1. Zr2MnFe3 (Pmna): DFT-r2SCAN enthalpy of formation -0.2 eV atom⁻¹
2. Gd3ScS6 (Pmn21): DFT-PBE enthalpy of formation -2.0 eV atom⁻¹